Within HSE06, triclinic In2Ga2B4AsP7 [P1] (P1 order with 25% unlike pairs) is found to have a theoretical band gap E_g of 0.85 eV.
monoclinic C4H4N8 [P2_1/c] (at 2 GPa) was studied in HSE06+D3(BJ), where its theoretical band gap E_g equals 3.26 eV.
Within GW (G₀W₀@PBEsol), C8H2Cl4O4 [C2/m] is found to have a theoretical band gap E_g of 5.92 eV.
hexachlorobenzene (C6Cl6) was studied in HSE06+D3, where its theoretical band gap E_g equals 4.65 eV.
Within v2-sregTM, YCu2BiO2Se2 [Cm] is found to have a theoretical band gap E_g of 1.08 eV.
monoclinic CaMgPb2P4 [C2] was studied in HSE06, where its theoretical band gap E_g equals 1.11 eV.
hexagonal InBi [P-6m2] was studied in PBEsol, where its theoretical band gap E_g equals 0.00 eV.
monoclinic Ag3P11 [Cm] (-3% biaxial strain in the (001) plane) was studied in PBEsol, where its theoretical band gap E_g equals 0.58 eV.
Within PBEsol, rhombohedral Ga3In4As4Sb3 [R3m] is found to have a theoretical band gap E_g of 0.00 eV.
cubic Sc3Ga [Pm-3m] was studied in LDA, where its theoretical band gap E_g equals 0.00 eV.
Hg4Zn4Se7Te [P3m1] was studied in PBEsol, where its theoretical band gap E_g equals 0.00 eV.
TiCo2 [I41/amd] was studied in TASK (remark: doubtful), where its theoretical band gap E_g equals 0.00 eV.
Zr2CrHf2Mn [Cmcm] (on the lattice of Zr2CrTi2Mn) was studied in HISS (remark: doubtful: it relaxed to a cell whose proportions differ from the given one's by over 8%), where its theoretical band gap E_g equals 0.00 eV.
orthorhombic C3H20N4S10 [Fmm2] was studied in PBEsol+D3, where its theoretical band gap E_g equals 1.59 eV.
BeHgZn2Se4 [R3m] (on the lattice of BeHgZn2S4) was studied in PBEsol, where its theoretical band gap E_g equals 0.75 eV.
Within HSE06, rhombohedral Zn2STe [R3m] is found to have a theoretical band gap E_g of 1.26 eV. Experimentally, ZnS0.5Te0.5 (alloy) has a band gap of 2.36 eV.